Simulation summary

Formula & Symmetry & System & Functional & Remark & Incompressibility [GPa] & observed \\
\hline
Ga3AlSb4 & P-4m2 & - & PET-MAD-S 1.6 (machine-learned potential) & - & 49 & - \\
WZ aluminum arsenide & - & lattice fixed to that of GaAs & GGA-PBE & - & 65 & unstrained AlAs (zincblende, F-43m): bulk modulus = 77 GPa \\
Ru2NbTi & P4/mmm, no. 123 & - & MACE-MPA-0 (machine-learned potential) & - & 221 & - \\
beta-cobalt & - & - & PW91 & - & 220 & bulk modulus = 187 GPa (fcc) \\
PbAgPtMn & F-43m, no. 216 & - & MACE-MPA-0 (machine-learned potential) & - & 96 & - \\
B1 mercury telluride & - & starting from the halite prototype & GGA-PBEsol & - & 60 & HgTe (zincblende, F-43m): bulk modulus = 43 GPa \\
V3As2Se3 & P-62m, no. 189 & - & PET-OMat-S (machine-learned potential) & not the ground state & 68 & - \\
Cr3WMo2N6 & Cm & - & SevenNet-l3i5 (machine-learned potential) & - & 267 & - \\
MnZn2S3 & I-4m2 & - & MACE-MPA-0 (machine-learned potential) & - & 65 & - \\
TaMnRhAl & F-43m & - & PET-OMat-S (machine-learned potential) & - & 210 & - \\
CuMg3O4 & Pm-3m, no. 221 & lattice fixed to that of Mg3CdO4 & MACE-MPA-0 (machine-learned potential) & - & 86 & - \\
nickel(II) oxide & Fm-3m, no. 225 & - & GGA-PBE & not the ground state; doubtful & 168 & bulk modulus = 190 GPa (rocksalt) \\